r²SCAN gives La₂CoAg in P2₁/m (uniaxially strained by +0.75% along [010]) a d_max from La to its first coordination shell of 2.992 Å.